Calculated properties

The reaction O-Si(OH)(OEt)2* + H2O → O-Si(OH)2(OEt)* + EtOH (co-reactant's ligand exchange; following O-H* + Si(OEt)4 → O-Si(OEt)3* + EtOH and then O-Si(OEt)3* + H2O → O-Si(OH)(OEt)2* + EtOH; the grafted Si is bonded to one O of the surface) on α-cristobalite SiO2(101) with 4.9 single silanols per nm² (1.63 nm² cell) was studied in HSE06-D3(BJ)//r²SCAN+rVV10 with a CCSD(T) cluster correction (remark: r2SCAN+rVV10 missed its lab check on barriers; a higher saddle may lie on the way), where its activation barrier (from the adsorbed state) equals 1.45 eV, its transition-state energy (relative to the separated reactants) equals 0.71 eV and its reverse barrier (from the adsorbed products) equals 1.35 eV.